## InAlO3 [#155]
PBEsol results
remark: doubtful
directionally averaged hole effective mass (harmonic mean): 1.814 m_0

## ordered W0.5Mo0.5O3 [#26]
PBE results
directionally averaged hole effective mass (harmonic mean): 1.820 m_0

## ordered In0.5Ga0.5Se0.5Te0.5 [#160], two-dimensional crystal, 1 layer
r2SCAN results
directionally averaged hole effective mass (harmonic mean): 2.999 m_0

## Mn3ZnF8 [#10]
PBE results
directionally averaged hole effective mass (harmonic mean): 3.737 m_0
highest spin magnetic moment among all atomic sites: 4.491 μ_B

## ordered InAl0.5Ga0.5O3 [#146]
PBE results
remark: doubtful
directionally averaged hole effective mass (harmonic mean): 1.999 m_0

## SnPb2CdZnSe5 [Cm]
PBE results
directionally averaged hole effective mass (harmonic mean): 0.322 m_0

## TaVW2O11 [#160]
PBE+D3(BJ) results
remark: doubtful
directionally averaged hole effective mass (harmonic mean): 2.674 m_0

## K6SO5 [#157]
PBE results
remark: doubtful
directionally averaged hole effective mass (harmonic mean): 2.967 m_0

## W3S5Te [#8], two-dimensional crystal, 2 layers
revPBE results
directionally averaged hole effective mass (harmonic mean): 1.340 m_0

## In3Al3As5P [#8]
r2SCAN results
directionally averaged hole effective mass (harmonic mean): 0.236 m_0
E_mix (ref. InAlAs2 and InAlP2, both Cm): 2.965 meV/atom

## GeBiSbTe4 [R3m]
rev-vdW-DF2 results
directionally averaged hole effective mass (harmonic mean): 0.063 m_0

## KRb2Au3Sb2 [#166]
PBEsol results
directionally averaged hole effective mass (harmonic mean): 0.458 m_0
polycrystalline shear modulus in the Voigt-Reuss-Hill approximation: 7.32 GPa
VRH Young's modulus: 19.60 GPa
single-crystal elastic constant C11: 32.04 GPa
single-crystal elastic constant C12: 10.82 GPa
single-crystal elastic constant C13: 13.74 GPa